DFT results

Crystal & Space group & Functional & Remark & Energy of mixing from BiB3O6 and BiAl3O6 in the C2 structure [meV/atom] \\
\hline
Al$_2$BBiO$_6$ & C2, #5 & GGA-PBEsol & doubtful: the cell and its end members may not have kept one structure & 12.55 \\